DFT results

Task: estimate the r2SCAN+rVV10 result for TlTaBr6 [C2/c].
Answer: average Bader volume of Tl 28.8 Å³, average Bader volume of Ta 12.1 Å³ and average Bader volume of Br 36.1 Å³